* interstitial O atom in the vicinity of the a-HfO2/a-InGaZnO4 interface, 0.8 Å into the amorphous InGaZnO4 from interface 2, bonded to 1 Hf + 1 In + 1 O at charge +1, bonded to 1 Ga + 2 Hf at charge -2: HSE06 (remark: one site in one model; a metastable level; the glass itself may hold the carrier; includes a wider rearrangement of the stack; the defect moves or rebonds away from this site; not converged with the cell's size; its depth differs with its charge; this method missed its lab check) trap energy ET − EV for the -1/-2 transition, with respect to the a-InGaZnO4 valence band 1.70 eV, separation between the amorphous InGaZnO4 conduction-band edge and the -1/-2 trap level, EC − Et 0.93 eV, trap energy ET − EV for the -1/-2 transition, with respect to the a-HfO2 valence band 1.16 eV, separation between the amorphous HfO2 conduction-band edge and the -1/-2 trap level, EC − Et 4.39 eV
* Zn-on-Si substitutional defect near the amorphous SiO2/amorphous InGaZnO4 heterointerface, 1.0 Å into the amorphous SiO2 from interface 1, at a site bonded to 4 O: r2SCAN (remark: one site in one model; a metastable level in HSE06; includes a wider rearrangement of the stack; involves a charge at which the stack's own anions bond to each other; not converged with the cell's size; the same calculation in HSE06 missed its lab check) trap energy ET − EV for the +1/0 transition, with respect to the a-InGaZnO4 valence band 1.17 eV
* C on O's site with added H near the interface of amorphous Al2O3 on amorphous InGaZnO4, 3.5 Å into the amorphous InGaZnO4 from interface 2: HISS (remark: one site in one model; a metastable level in HSE06; includes a wider rearrangement of the stack; an unsure charge correction; the same calculation in HSE06 missed its lab check) trap energy ET − EV for the +4/+3 transition, with respect to the a-InGaZnO4 valence band 1.72 eV